Calculated properties

1. Sc₅IrIn₄ (space group P4/mmm), (001)-plane biaxial strain: -0.5%: WC DOS near EF (about ±0.2 eV) 0.888 states/eV per atom
2. BaPt₂Si (space group Pmmn), constrained to the BaCo₂Si lattice: optPBE-vdW DOS near EF (about ±0.2 eV) 0.419 states/eV per atom
3. TaSi (space group Cmmm): GGA-PBEsol DOS near EF (about ±0.2 eV) 0.411 states/eV per atom, Fermi-surface average of vF 8.331 10⁵ m/s
4. Ta5W3 (space group R32), +2% uniaxial strain along [0001]: vdW-DF-C09 DOS near EF (about ±0.2 eV) 1.098 states/eV per atom
5. NiGe₃S₄ (space group Pmmm), constrained to the SnGe₃S₄ lattice: GGA-PBEsol DOS near EF (about ±0.2 eV) 0.460 states/eV per atom, spin polarization near EF -15.28 %, largest local spin magnetic moment μ_spin 0.971 μ_B
6. WMnAs (space group P4/nmm): LDA (remark: not the ground state) DOS near EF (about ±0.2 eV) 0.841 states/eV per atom, spin polarization near EF -6.16 %, largest local spin magnetic moment μ_spin 2.477 μ_B, magnetocrystalline anisotropy per atom (positive favours an easy axis over an easy plane) -0.510 meV atom⁻¹, magnetocrystalline anisotropy energy per unit volume (positive values favor an easy axis) -5.391 MJ/m³, atomic orbital magnetic moment (most magnetic element) 0.090 μ_B
7. Al2RuCu2 (space group I4/mmm), on the lattice of Al2CoCu2: GGA-PBEsol DOS near EF (about ±0.2 eV) 0.295 states/eV per atom
8. InZrN₂ (space group P4/mmm), constrained to the YZrN₂ lattice: rMS-RPBEl DOS near EF (about ±0.2 eV) 0.292 states/eV per atom, Fermi-surface average of vF 7.837 10⁵ m/s
9. KHgBr3 (space group Pm-3m): GGA-PBEsol DOS near EF (about ±0.2 eV) 0.172 states/eV per atom
10. Hf₂NbMo₃ (space group R3̄m), (0001)-plane biaxial strain: +2%: r²SCAN+SOC DOS near EF (about ±0.2 eV) 0.571 states/eV per atom
11. ordered Sb₂S₀.₅Se₂.₅ (space group C2/m), (001)-plane biaxial strain: -1.2%: MS1 DOS near EF (about ±0.2 eV) 0.145 states/eV per atom
12. dinickel germanide (space group P6̄2m): r²SCAN+rVV10 DOS near EF (about ±0.2 eV) 0.311 states/eV per atom
13. Mg₆CuGa₂ (space group P6̄2m): MS1 DOS near EF (about ±0.2 eV) 0.379 states/eV per atom
14. Ti₃Ru₄ (space group I4/mmm): LDA (VWN) DOS near EF (about ±0.2 eV) 1.103 states/eV per atom
15. TiTa2MoO6 (space group R3): MS-PBEl DOS near EF (about ±0.2 eV) 0.235 states/eV per atom, spin polarization near EF 84.97 %, largest local spin magnetic moment μ_spin 0.929 μ_B
16. chrome carbide (space group Cmcm), (001)-plane biaxial strain: +2%: r²SCAN DOS near EF (about ±0.2 eV) 0.704 states/eV per atom, strain energy 12.12 meV atom⁻¹, avg. in-plane stress (+ = tension) 10.82 GPa
17. SrLaAu4Sn4 (space group P4mm): LDA+U+SOC (remark: doubtful: the k-mesh, or the interpolation on it, may be too coarse) DOS near EF (about ±0.2 eV) 0.391 states/eV per atom
18. Mg₃Lu₄Al (space group P4/mmm): r²SCAN DOS near EF (about ±0.2 eV) 0.718 states/eV per atom
19. SrPtCuZn (space group R3m): r²SCAN DOS near EF (about ±0.2 eV) 0.332 states/eV per atom, Fermi-surface average of vF 6.562 10⁵ m/s, Voigt–Reuss–Hill shear modulus 27.62 GPa, E_VRH 72.65 GPa, elastic stiffness c11 143.0 GPa, elastic stiffness c12 67.33 GPa
20. NbMnIrAl (space group F-43m): LDA DOS near EF (about ±0.2 eV) 0.132 states/eV per atom
21. MnPtZn₂ (space group P4/mmm), under 2.5 GPa pressure: optB88-vdW DOS near EF (about ±0.2 eV) 0.589 states/eV per atom, Fermi-surface average of vF 4.788 10⁵ m/s, spin polarization near EF -49.25 %, largest local spin magnetic moment μ_spin 3.320 μ_B
22. TiNi₇ (space group P6̄m2): PBEsol+SOC DOS near EF (about ±0.2 eV) 1.539 states/eV per atom, largest local spin magnetic moment μ_spin 0.291 μ_B, maximum absolute local orbital moment 0.030 μ_B
23. TiFe₂Cd (space group P4/mmm): LDA (remark: doubtful) DOS near EF (about ±0.2 eV) 1.138 states/eV per atom, Fermi-surface average of vF 1.735 10⁵ m/s, spin polarization near EF -53.57 %, largest local spin magnetic moment μ_spin 1.700 μ_B
24. Ga₂GeTe₄ (space group I4̄m2), constrained to the Sc₂GeTe₄ lattice: GGA-PBEsol DOS near EF (about ±0.2 eV) 0.625 states/eV per atom
25. HfMoWN3 (space group Imm2), at 7.5 GPa: HSEsol DOS near EF (about ±0.2 eV) 0.359 states/eV per atom
26. A15 V3Pt (space group Pm-3n), -3% uniaxial strain along [111], other dimensions held: LDA DOS near EF (about ±0.2 eV) 1.396 states/eV per atom
27. FeRh4AuGa2 (space group P4/mmm), +3% biaxial strain in the (001) plane, other dimensions held: LDA DOS near EF (about ±0.2 eV) 0.747 states/eV per atom, spin polarization near EF -1.69 %, largest local spin magnetic moment μ_spin 3.092 μ_B, magnetocrystalline anisotropy per atom (positive favours an easy axis over an easy plane) 0.078 meV atom⁻¹, magnetocrystalline anisotropy energy per unit volume (positive values favor an easy axis) 0.876 MJ/m³, atomic orbital magnetic moment (most magnetic element) 0.076 μ_B
28. Ni₃AuAl₂ (space group P6/mmm), constrained to the Ni₃AuIn₂ lattice: EV93 (remark: doubtful) DOS near EF (about ±0.2 eV) 0.832 states/eV per atom, largest local spin magnetic moment μ_spin 0.088 μ_B
29. Y2WMoSi2C (space group Cm), -1% uniaxial strain along [001]: r²SCAN DOS near EF (about ±0.2 eV) 0.241 states/eV per atom, strain energy 0.964 meV atom⁻¹, uniaxial normal stress (compression negative) -1.698 GPa
30. Cs₂NbI₆ (space group Fm3̄m): GGA-PBEsol (remark: doubtful: a missing or small moment may come from starting with too little spin, or none) DOS near EF (about ±0.2 eV) 0.972 states/eV per atom
31. Lu₂AsO₂ (space group I4/mmm): r²SCAN DOS near EF (about ±0.2 eV) 0.141 states/eV per atom, Voigt–Reuss–Hill shear modulus 29.71 GPa, E_VRH 80.13 GPa, elastic stiffness c11 168.5 GPa, elastic stiffness c12 84.90 GPa, elastic stiffness c13 34.25 GPa
32. Ti₃Cr₂C₂N₃ (space group I4mm): PBEsol+SOC DOS near EF (about ±0.2 eV) 0.515 states/eV per atom, largest local spin magnetic moment μ_spin 2.299 μ_B, maximum absolute local orbital moment 0.037 μ_B